First-principles data

Task: estimate the r2SCAN+rVV10 result for 1T-PtTe2(0001) on tetragonal BaSe3(101) (remark: this method failed a lab check: work of separation).
Answer: W_sep 0.43 J m-2

Task: estimate the r2SCAN+rVV10 result for trigonal PtSe2(0001) on monoclinic PbTi3O7(001) (remark: this method failed a lab check: work of separation).
Answer: W_sep 0.55 J m-2

Q: What does r2SCAN+rVV10 give for P-3m1 ZrS2(0001) on P-4m2 InGaSb2(112) [zincblende (110)]?
A: The W_sep is 0.23 J m-2, the closest atomic contact across the interface is 3.31 angstrom and the interface dipole is 0.79 eV.

Q: What does r2SCAN+rVV10 give for trigonal TiSe2(0001) on hexagonal Nb3Te4(11-20)?
A: The W_sep is 0.30 J m-2, the closest atomic contact across the interface is 2.69 angstrom and the work function of the film minus that of the substrate is 1.05 eV.

Q: What does r2SCAN+rVV10 give for tetragonal HfH2(112) on cubic Ca3SnO(100) (remark: this method failed a lab check: work of separation)?
A: The W_sep is 1.34 J m-2.

Q: What does r2SCAN+rVV10 give for Pu2C3-type Y2C3(110) on cubic V3Si(110)?
A: The W_sep is 3.88 J m-2, the closest atomic contact across the interface is 1.95 angstrom and the work function of the film minus that of the substrate is -1.12 eV.

Task: estimate the r2SCAN+rVV10 result for Pbca PdSe2(001) on Cmc21 HfGeTe4(010).
Answer: W_sep 0.25 J m-2, closest atomic contact across the interface 3.26 angstrom and interface dipole -0.02 eV

Q: What does r2SCAN+rVV10 give for cubic V3Sn(111) on triclinic Fe3Al2Si3(001) (remark: this method failed a lab check: work of separation)?
A: The W_sep is 4.64 J m-2.

Q: What does r2SCAN+rVV10 give for cubic InAs(110) on rhombohedral CuAlO2(01-12)?
A: The W_sep is 0.79 J m-2, the closest atomic contact across the interface is 2.39 angstrom and the interface dipole is 0.26 eV.

Q: What does r2SCAN+rVV10 give for rhombohedral RbDyS2(0001) on PbFCl-type LaSF(001)?
A: The W_sep is 0.30 J m-2, the closest atomic contact across the interface is 3.63 angstrom and the interface dipole is -2.87 eV.

Q: What does r2SCAN+rVV10 give for the interface between K(110) and Sr-terminated SrZrO3(101) (orthorhombic perovskite structure) (remark: this method failed a lab check: a work of adhesion's change between two substrates)?
A: The W_sep is 0.38 J m-2, the effective work of adhesion min(W_sep, 2γ_metal) is 0.26 J m-2 and the equilibrium contact angle is 0 degrees.

Task: estimate the r2SCAN+rVV10 result for tetragonal NaMgAs(001) on tetragonal Ca2ZnN2(001).
Answer: W_sep 0.56 J m-2, closest atomic contact across the interface 2.37 angstrom and interface dipole 0.28 eV

Q: What does r2SCAN+rVV10 give for cubic Ge(110) on tetragonal InGaP2(100) [zincblende (110)], fit 3?
A: The W_sep is 1.55 J m-2, the minimum atom–atom separation across the interface is 2.36 angstrom and the interface dipole is -0.08 eV.

Q: What does r2SCAN+rVV10 give for face-centered cubic Al(111) on hexagonal MoSe2(0001) (remark: this method failed a lab check: work of separation)?
A: The W_sep is 0.44 J m-2.

Q: What does r2SCAN+rVV10 give for 413 MAX phase AlTi4N3(0001) on trigonal Ti2O(0001)?
A: The W_sep is 4.76 J m-2, the closest atomic contact across the interface is 2.92 angstrom and the work function of the film minus that of the substrate is 0.19 eV.

Q: What does r2SCAN+rVV10 give for the interface between Ru(0001) and Y2SiO5(−111) (X2 oxyorthosilicate structure) (remark: this method failed a lab check: a work of adhesion's change between two substrates)?
A: The W_sep is 1.30 J m-2, the effective work of adhesion min(W_sep, 2γ_metal) is 1.30 J m-2 and the equilibrium contact angle is 127 degrees.